formula; symmetry; system; functional; strain-induced change in total energy [meV/atom]; average in-plane stress (tensile positive) [GPa]
titanium nitride; -; under biaxial strain of +1% in the (110) plane; GFN1-xTB (tight binding); 2.594; 3.815
strontium stannate; P4/mbm, no. 127; under biaxial strain of -0.75% in the (001) plane; rigid-ion Morse (force field); 1.254; -2.091
B2NP; R3m, no. 160; under biaxial strain of -0.8% in the (11-20) plane; GFN1-xTB (tight binding); 2.033; -4.597
GaO6Sc3; R3, no. 146; under biaxial strain of -2% in the (0001) plane; DFT (PBEsol); 11.11; -7.858